Crystal  Symmetry  System  Theory  Result
baddeleyite-type tantalum oxynitride (001)  -  top layer N, then O  r2SCAN  outward relaxation of surface N atoms relative to the slab center -0.07 Å
La5Ir4Sn10  P4/mbm  (110) surface, ending in half a plane of La over 2 Sn  r2SCAN  outward relaxation of surface La atoms relative to the slab center -0.31 Å